Relaxed structures from a DFT study of Ag on Ge's site at the perfect screw dislocation in Ge (Fd-3m)

They can include metastable forms and reference structures, such as a clean host or a free molecule. Learned potentials proposed many of the starting structures, and made any amorphous part.

The defect in the dipole's cell (AgGe575, charge -1), relaxed in r2SCAN:
576
Lattice="21.2816 -19.7002 2.0054 20.7081 19.7002 -2.014 0 0 16.0607" pbc="T T T"
Ge 30.179 10.256 -1.015
Ge 27.843 9.49 -0.79
Ge 13.868 6.905 -0.655
Ge 13.872 9.363 -0.719
Ge 25.511 6.255 -0.616
Ge 16.189 10.207 -0.583
Ge 23.177 10.286 -0.579
Ge 25.49 13.591 -0.614
Ge 18.555 6.139 -0.489
Ge 20.869 6.984 -0.484
Ge 20.858 9.444 -0.528
Ge 16.187 12.668 -0.549
Ge 23.169 12.749 -0.521
Ge 18.502 13.509 -0.475
Ge 18.588 3.681 -0.339
Ge 18.476 15.968 -0.338
Ge 20.783 16.822 -0.316
Ge 20.718 19.278 -0.058
Ge 16.45 0.381 -0.022
Ge 23.352 0.441 0.005
Ge 40.811 0.406 0.002
Ge 14.192 -0.474 0.057
Ge 5.838 0.474 0.092
Ge 30.108 0.563 0.225
Ge 25.76 -3.625 0.449
Ge 14.119 -2.937 0.378
Ge 5.713 2.923 0.38
Ge 36.072 3.623 0.386
Ge 33.759 2.753 0.505
Ge 28.056 -2.711 0.608
Ge 8.046 3.671 0.633
Ge 11.83 -6.293 0.745
Ge 11.839 -3.873 0.666
Ge 8.047 6.151 0.74
Ge 30.461 -6.971 0.883
Ge 31.364 6.981 0.86
Ge 31.367 9.439 0.942
Ge 30.464 -9.438 0.961
Ge 10.361 9.419 1.019
Ge 9.476 -6.985 1.076
Ge 10.362 6.952 1.097
Ge 32.773 -6.161 1.236
Ge 28.994 3.882 1.238
Ge 29.012 6.298 1.185
Ge 12.697 10.196 1.241
Ge 32.769 -3.68 1.345
Ge 26.678 10.288 1.273
Ge 26.677 12.757 1.34
Ge 7.068 -2.773 1.438
Ge 12.754 2.799 1.41
Ge 26.706 2.968 1.391
Ge 15.052 6.108 1.402
Ge 24.359 7.008 1.435
Ge 17.363 9.403 1.441
Ge 24.351 9.469 1.412
Ge 15.012 13.485 1.446
Ge 22.042 6.167 1.529
Ge 17.372 6.944 1.492
Ge 19.68 10.245 1.48
Ge 19.67 12.703 1.526
Ge 21.984 13.547 1.512
Ge 4.753 -3.64 1.561
Ge 35.104 -2.936 1.588
Ge 15.072 3.646 1.556
Ge 10.755 -0.568 1.678
Ge 19.763 2.858 1.705
Ge 22.069 3.707 1.673
Ge 21.951 16.005 1.661
Ge 34.977 -0.488 1.873
Ge 17.547 -0.45 2.045
Ge 2.292 0.44 1.987
Ge 12.972 0.37 1.971
Ge 19.849 0.404 2
Ge 37.296 0.373 1.983
Ag 26.716 0.58 2.048
Ge 24.427 -0.381 2.123
Ge 6.973 -0.34 2.123
Ge 20.037 -16.839 2.272
Ge 22.343 -15.984 2.297
Ge 22.245 -3.697 2.329
Ge 17.602 -2.907 2.287
Ge 37.25 2.823 2.348
Ge 22.32 -13.525 2.435
Ge 19.956 -7.001 2.448
Ge 15.295 -3.752 2.386
Ge 24.549 -2.828 2.397
Ge 4.543 3.742 2.393
Ge 17.656 -12.766 2.472
Ge 24.635 -12.683 2.517
Ge 17.648 -10.304 2.528
Ge 19.966 -9.461 2.488
Ge 15.306 -6.209 2.526
Ge 22.27 -6.157 2.468
Ge 15.336 -13.609 2.56
Ge 24.635 -10.222 2.554
Ge 26.956 -6.919 2.639
Ge 10.628 -2.895 2.613
Ge 32.513 3.609 2.631
Ge 12.992 -9.492 2.729
Ge 26.952 -9.378 2.698
Ge 12.994 -7.042 2.739
Ge 29.304 -3.649 2.721
Ge 29.294 -6.126 2.824
Ge 9.201 3.007 2.768
Ge 32.532 6.086 2.788
Ge 29.987 0.535 2.886
Ge 30.176 10.261 3.006
Ge 9.103 0.597 3.052
Ge 33.979 -7.05 3.24
Ge 8.302 -6.131 3.156
Ge 30.146 2.953 3.169
Ge 11.55 6.114 3.176
Ge 8.318 -3.656 3.284
Ge 11.553 3.643 3.32
Ge 27.845 7.007 3.26
Ge 13.865 9.399 3.302
Ge 27.844 9.471 3.257
Ge 31.615 -2.888 3.377
Ge 25.532 6.161 3.424
Ge 13.873 6.933 3.367
Ge 16.19 10.216 3.433
Ge 23.173 10.275 3.434
Ge 25.485 13.577 3.388
Ge 25.566 3.67 3.496
Ge 18.547 6.131 3.524
Ge 20.863 6.976 3.526
Ge 20.854 9.435 3.484
Ge 16.18 12.675 3.466
Ge 23.167 12.735 3.49
Ge 18.496 13.517 3.542
Ge 36.281 -3.756 3.589
Ge 3.547 -2.837 3.63
Ge 16.264 2.819 3.624
Ge 38.589 -2.911 3.692
Ge 23.241 2.876 3.698
Ge 18.576 3.671 3.671
Ge 18.471 15.977 3.682
Ge 20.777 16.827 3.705
Ge 27.868 -0.584 3.917
Ge 38.533 -0.453 3.932
Ge 3.381 -0.392 3.985
Ge 16.311 0.373 3.997
Ge 23.24 0.424 4.042
Ge 33.933 0.365 4
Ge 40.835 0.401 3.987
Ge 20.695 19.281 3.985
Ge 13.993 -0.49 4.105
Ge 20.967 -0.429 4.06
Ge 5.638 0.46 4.074
Ge 23.521 -16.807 4.276
Ge 18.856 -16.029 4.315
Ge 18.762 -3.736 4.315
Ge 21.066 -2.882 4.299
Ge 31.7 -0.555 4.305
Ge 18.787 -6.194 4.448
Ge 14.117 -2.938 4.39
Ge 5.712 2.923 4.397
Ge 36.05 3.64 4.416
Ge 18.829 -13.569 4.46
Ge 25.807 -13.501 4.528
Ge 21.146 -12.723 4.453
Ge 21.138 -10.263 4.499
Ge 23.457 -9.424 4.547
Ge 16.473 -7.034 4.522
Ge 23.45 -6.964 4.5
Ge 25.755 -3.663 4.458
Ge 14.154 -12.8 4.614
Ge 16.475 -9.495 4.551
Ge 25.77 -6.126 4.607
Ge 11.785 -3.689 4.642
Ge 33.727 2.792 4.554
Ge 28.129 -12.687 4.703
Ge 14.16 -10.341 4.687
Ge 28.13 -10.229 4.721
Ge 11.783 -6.169 4.746
Ge 28.114 -2.896 4.665
Ge 7.991 3.859 4.69
Ge 8.001 6.279 4.772
Ge 30.467 -6.985 4.907
Ge 31.35 6.939 4.864
Ge 30.46 -9.446 4.974
Ge 10.365 9.428 5.037
Ge 31.353 9.407 4.95
Ge 9.467 -6.972 5.104
Ge 10.357 6.967 5.106
Ge 32.822 -6.295 5.237
Ge 29.037 6.13 5.217
Ge 32.836 -3.875 5.311
Ge 29.032 3.646 5.312
Ge 12.695 10.21 5.287
Ge 26.661 10.31 5.284
Ge 7.077 -2.816 5.419
Ge 15.05 6.092 5.415
Ge 24.351 6.993 5.438
Ge 24.349 9.46 5.42
Ge 26.66 12.767 5.358
Ge 12.764 2.761 5.459
Ge 26.708 2.866 5.541
Ge 22.033 6.167 5.542
Ge 17.37 6.937 5.508
Ge 17.362 9.399 5.455
Ge 19.682 10.242 5.493
Ge 19.674 12.703 5.537
Ge 15.015 13.486 5.471
Ge 21.991 13.549 5.522
Ge 4.758 -3.662 5.563
Ge 35.112 -2.94 5.6
Ge 15.08 3.624 5.576
Ge 9.072 0.55 5.694
Ge 19.754 2.857 5.714
Ge 22.064 3.708 5.678
Ge 21.963 16.009 5.67
Ge 35.169 -0.476 5.91
Ge 26.832 0.415 5.894
Ge 17.517 -0.459 6.022
Ge 6.857 -0.391 5.988
Ge 24.495 -0.395 6.041
Ge 19.793 0.404 6.001
Ge 37.432 0.375 5.998
Ge 12.856 0.326 6.135
Ge 2.287 0.436 6.055
Ge 20.044 -16.845 6.28
Ge 22.35 -15.995 6.306
Ge 22.248 -3.693 6.341
Ge 17.584 -2.913 6.295
Ge 37.269 2.819 6.348
Ge 22.325 -13.536 6.449
Ge 15.281 -3.764 6.406
Ge 24.561 -2.843 6.4
Ge 4.539 3.739 6.406
Ge 17.652 -12.758 6.492
Ge 24.64 -12.694 6.533
Ge 17.647 -10.298 6.545
Ge 19.965 -9.456 6.507
Ge 19.958 -6.997 6.467
Ge 15.298 -6.222 6.533
Ge 22.274 -6.153 6.482
Ge 15.332 -13.599 6.587
Ge 24.631 -10.237 6.57
Ge 9.201 2.873 6.636
Ge 12.975 -9.503 6.712
Ge 26.957 -9.427 6.709
Ge 12.977 -7.043 6.703
Ge 26.951 -6.965 6.653
Ge 32.496 3.631 6.691
Ge 29.304 -3.733 6.762
Ge 10.63 -3.022 6.773
Ge 32.517 6.106 6.815
Ge 29.286 -6.183 6.869
Ge 31.709 -0.624 6.946
Ge 30.171 10.246 7.014
Ge 10.727 -0.613 7.065
Ge 8.28 -6.128 7.18
Ge 31.642 -3.036 7.247
Ge 11.529 6.108 7.185
Ge 27.833 7.018 7.224
Ge 27.838 9.471 7.241
Ge 33.978 -7.034 7.307
Ge 8.28 -3.659 7.332
Ge 11.511 3.635 7.306
Ge 13.871 9.362 7.312
Ge 30.185 2.865 7.35
Ge 25.522 6.175 7.435
Ge 13.867 6.904 7.376
Ge 16.189 10.207 7.447
Ge 23.177 10.282 7.444
Ge 25.489 13.59 7.414
Ge 18.553 6.139 7.542
Ge 20.868 6.982 7.544
Ge 20.858 9.442 7.501
Ge 16.187 12.667 7.481
Ge 23.169 12.746 7.506
Ge 36.28 -3.756 7.603
Ge 3.569 -2.841 7.636
Ge 25.538 3.712 7.55
Ge 18.502 13.509 7.555
Ge 38.584 -2.909 7.719
Ge 16.282 2.826 7.651
Ge 23.225 2.885 7.707
Ge 18.588 3.681 7.689
Ge 18.479 15.968 7.693
Ge 20.784 16.825 7.712
Ge 33.843 0.316 7.869
Ge 38.528 -0.456 7.995
Ge 3.522 -0.392 8.006
Ge 20.972 -0.423 8.031
Ge 27.841 -0.407 8.044
Ge 16.436 0.381 8.016
Ge 23.272 0.43 7.987
Ge 40.81 0.406 8.027
Ge 20.72 19.28 7.968
Ge 14.182 -0.476 8.093
Ge 5.839 0.473 8.123
Ge 23.513 -16.806 8.302
Ge 18.866 -16.023 8.321
Ge 18.756 -3.727 8.325
Ge 21.062 -2.877 8.306
Ge 30.058 0.544 8.31
Ge 14.115 -2.94 8.409
Ge 5.713 2.921 8.411
Ge 36.068 3.62 8.418
Ge 18.837 -13.565 8.47
Ge 21.151 -12.721 8.463
Ge 21.142 -10.263 8.512
Ge 16.464 -7.032 8.538
Ge 23.451 -6.962 8.514
Ge 18.779 -6.187 8.462
Ge 25.752 -3.669 8.467
Ge 33.752 2.753 8.535
Ge 25.809 -13.503 8.553
Ge 14.142 -12.78 8.636
Ge 16.47 -9.492 8.568
Ge 23.459 -9.421 8.56
Ge 25.773 -6.13 8.615
Ge 28.074 -2.829 8.624
Ge 14.143 -10.311 8.7
Ge 11.837 -3.878 8.696
Ge 8.046 3.669 8.665
Ge 28.123 -12.669 8.773
Ge 28.127 -10.217 8.771
Ge 11.825 -6.299 8.774
Ge 8.047 6.148 8.773
Ge 30.471 -6.998 8.938
Ge 31.348 6.967 8.894
Ge 30.469 -9.457 9.004
Ge 31.357 9.429 8.972
Ge 9.472 -6.993 9.107
Ge 10.363 6.947 9.134
Ge 10.362 9.413 9.061
Ge 28.994 6.273 9.222
Ge 32.783 -6.178 9.269
Ge 28.984 3.851 9.297
Ge 12.698 10.191 9.276
Ge 26.676 10.287 9.299
Ge 32.788 -3.699 9.374
Ge 12.755 2.798 9.441
Ge 15.051 6.108 9.433
Ge 24.349 9.468 9.433
Ge 26.676 12.756 9.368
Ge 7.066 -2.772 9.467
Ge 17.371 6.945 9.522
Ge 24.357 7.007 9.454
Ge 17.362 9.404 9.471
Ge 19.68 10.245 9.509
Ge 15.014 13.482 9.478
Ge 21.982 13.553 9.537
Ge 4.753 -3.641 9.591
Ge 35.115 -2.94 9.621
Ge 26.703 2.915 9.573
Ge 15.072 3.647 9.588
Ge 22.041 6.167 9.559
Ge 19.67 12.704 9.556
Ge 10.754 -0.57 9.712
Ge 19.761 2.857 9.734
Ge 22.067 3.708 9.702
Ge 21.95 16.009 9.689
Ge 34.99 -0.489 9.897
Ge 26.632 0.457 9.945
Ge 2.293 0.441 10.015
Ge 12.969 0.371 10.007
Ge 19.84 0.405 10.033
Ge 37.307 0.374 10.008
Ge 17.541 -0.453 10.08
Ge 24.375 -0.395 10.054
Ge 6.97 -0.34 10.155
Ge 20.036 -16.839 10.299
Ge 22.343 -15.984 10.326
Ge 17.597 -2.91 10.319
Ge 15.29 -3.756 10.418
Ge 22.239 -3.695 10.352
Ge 24.546 -2.842 10.403
Ge 37.256 2.824 10.375
Ge 4.543 3.744 10.423
Ge 22.32 -13.525 10.465
Ge 17.654 -12.766 10.503
Ge 24.635 -12.684 10.548
Ge 19.965 -9.46 10.518
Ge 19.956 -7 10.478
Ge 22.27 -6.154 10.494
Ge 15.333 -13.61 10.59
Ge 17.647 -10.304 10.558
Ge 24.634 -10.223 10.585
Ge 15.301 -6.213 10.556
Ge 10.626 -2.897 10.642
Ge 26.952 -9.38 10.73
Ge 26.957 -6.922 10.672
Ge 32.547 3.639 10.67
Ge 12.984 -9.499 10.76
Ge 12.988 -7.048 10.769
Ge 29.307 -3.653 10.758
Ge 9.201 3.005 10.799
Ge 32.546 6.108 10.819
Ge 29.295 -6.128 10.867
Ge 30.103 0.595 10.942
Ge 30.177 10.267 11.037
Ge 9.1 0.595 11.084
Ge 8.3 -6.13 11.184
Ge 30.197 3.007 11.221
Ge 11.551 6.11 11.21
Ge 33.982 -7.056 11.276
Ge 8.316 -3.656 11.314
Ge 27.845 7.022 11.293
Ge 13.865 9.399 11.336
Ge 27.845 9.482 11.286
Ge 31.625 -2.897 11.393
Ge 11.554 3.64 11.354
Ge 13.874 6.933 11.4
Ge 25.485 13.581 11.416
Ge 25.52 6.208 11.46
Ge 20.854 9.437 11.513
Ge 16.191 10.216 11.464
Ge 23.168 10.289 11.451
Ge 16.182 12.674 11.498
Ge 23.164 12.745 11.513
Ge 36.286 -3.761 11.623
Ge 25.537 3.751 11.57
Ge 18.546 6.132 11.553
Ge 20.863 6.977 11.556
Ge 18.497 13.517 11.573
Ge 38.592 -2.912 11.723
Ge 3.546 -2.835 11.659
Ge 16.265 2.819 11.654
Ge 23.236 2.896 11.733
Ge 18.576 3.672 11.7
Ge 18.471 15.977 11.715
Ge 20.776 16.829 11.735
Ge 27.979 -0.328 11.888
Ge 38.544 -0.454 11.957
Ge 3.379 -0.391 12.015
Ge 16.317 0.373 12.034
Ge 33.979 0.372 12.031
Ge 40.841 0.403 12.013
Ge 20.693 19.283 12.017
Ge 13.996 -0.49 12.14
Ge 21.01 -0.415 12.073
Ge 23.294 0.444 12.052
Ge 5.636 0.463 12.104
Ge 23.521 -16.806 12.306
Ge 18.861 -16.026 12.343
Ge 18.77 -3.728 12.344
Ge 21.076 -2.871 12.328
Ge 31.764 -0.568 12.31
Ge 14.117 -2.938 12.422
Ge 5.711 2.925 12.428
Ge 36.071 3.646 12.447
Ge 18.834 -13.566 12.489
Ge 21.15 -12.718 12.483
Ge 21.143 -10.256 12.529
Ge 23.458 -6.948 12.529
Ge 18.792 -6.186 12.479
Ge 25.748 -3.63 12.481
Ge 25.808 -13.5 12.559
Ge 14.166 -12.787 12.646
Ge 16.481 -9.488 12.582
Ge 23.462 -9.412 12.576
Ge 16.478 -7.028 12.551
Ge 25.778 -6.1 12.632
Ge 28.063 -2.757 12.602
Ge 33.753 2.803 12.583
Ge 28.129 -12.684 12.735
Ge 14.166 -10.331 12.717
Ge 11.784 -3.687 12.672
Ge 7.991 3.86 12.72
Ge 28.13 -10.226 12.754
Ge 11.783 -6.166 12.776
Ge 8.001 6.28 12.802
Ge 30.462 -6.974 12.949
Ge 31.361 6.954 12.896
Ge 30.457 -9.44 13.012
Ge 31.359 9.42 12.98
Ge 9.467 -6.967 13.132
Ge 10.357 6.967 13.137
Ge 10.364 9.429 13.067
Ge 29.045 6.157 13.248
Ge 32.82 -6.294 13.268
Ge 32.824 -3.874 13.347
Ge 29.045 3.68 13.349
Ge 12.693 10.214 13.319
Ge 26.661 10.321 13.313
Ge 7.074 -2.812 13.447
Ge 15.051 6.091 13.446
Ge 24.339 9.496 13.443
Ge 26.661 12.776 13.387
Ge 12.766 2.759 13.488
Ge 17.371 6.937 13.539
Ge 24.337 7.045 13.459
Ge 17.364 9.399 13.486
Ge 19.683 10.243 13.523
Ge 15.014 13.487 13.502
Ge 4.757 -3.659 13.592
Ge 35.109 -2.941 13.628
Ge 26.703 2.94 13.578
Ge 15.081 3.624 13.607
Ge 22.035 6.175 13.573
Ge 19.674 12.704 13.567
Ge 21.991 13.55 13.552
Ge 9.071 0.551 13.725
Ge 19.754 2.861 13.744
Ge 22.059 3.714 13.716
Ge 21.962 16.011 13.701
Ge 35.201 -0.48 13.942
Ge 26.843 0.499 13.91
Ge 17.551 -0.454 14.05
Ge 6.855 -0.387 14.018
Ge 19.841 0.408 14.031
Ge 37.455 0.377 14.026
Ge 24.529 -0.369 14.07
Ge 2.286 0.437 14.086
Ge 12.856 0.326 14.166
Ge 20.048 -16.843 14.309
Ge 22.352 -15.991 14.336
Ge 17.595 -2.908 14.325
Ge 15.288 -3.758 14.437
Ge 22.259 -3.678 14.372
Ge 24.57 -2.818 14.434
Ge 37.28 2.821 14.381
Ge 4.539 3.743 14.436
Ge 22.329 -13.531 14.478
Ge 17.661 -12.752 14.522
Ge 19.973 -9.448 14.537
Ge 19.967 -6.988 14.497
Ge 22.283 -6.139 14.512
Ge 15.344 -13.592 14.617
Ge 24.643 -12.686 14.563
Ge 17.655 -10.291 14.575
Ge 24.635 -10.226 14.599
Ge 15.305 -6.216 14.563
Ge 12.982 -9.494 14.743
Ge 26.959 -9.408 14.738
Ge 12.982 -7.034 14.733
Ge 26.954 -6.938 14.681
Ge 9.202 2.874 14.666
Ge 32.524 3.648 14.714
Ge 29.252 -3.616 14.758
Ge 10.63 -3.02 14.804
Ge 32.535 6.12 14.842
Ge 29.271 -6.105 14.881
Ge 31.752 -0.609 14.941
Ge 10.727 -0.612 15.096
Ge 8.282 -6.122 15.21
Ge 11.53 6.108 15.214
Ge 33.974 -7.028 15.341
Ge 31.62 -3.01 15.271
Ge 11.513 3.634 15.334
Ge 27.841 7.042 15.255
Ge 8.279 -3.654 15.359
Ge 30.221 2.895 15.372
Ge 25.506 3.822 15.541
Ge 36.275 -3.756 15.635
Ge 38.58 -2.909 15.749
Ge 3.567 -2.84 15.666
Ge 16.283 2.827 15.681
Ge 23.234 2.894 15.739
Ge 33.871 0.325 15.889
Ge 38.529 -0.455 16.032
Ge 3.52 -0.391 16.037
Ge 27.876 -0.257 16.041
Ge 21.028 -0.41 16.076
Ge 23.514 -16.804 16.333
Ge 21.081 -2.867 16.344
Ge 18.875 -16.019 16.353
Ge 18.77 -3.717 16.355
Ge 18.843 -13.561 16.501
Ge 21.156 -12.715 16.493
Ge 21.148 -10.255 16.542
Ge 23.461 -6.946 16.547
Ge 18.789 -6.179 16.492
Ge 25.81 -13.499 16.583
Ge 16.479 -9.484 16.598
Ge 23.465 -9.409 16.59
Ge 16.473 -7.024 16.568
Ge 25.781 -6.099 16.647
Ge 14.156 -12.769 16.664
Ge 14.153 -10.301 16.73
Ge 28.123 -12.663 16.801
Ge 28.126 -10.209 16.797
